r2SCAN+rVV10 gives orthorhombic cesium titanium phosphide Cs2TiP2 (space group #72) an E above hull of 0.0 meV/atom, a cohesive energy (E_coh) of 3.55 eV atom⁻¹ and a density ρ of 3.63 g/cm3.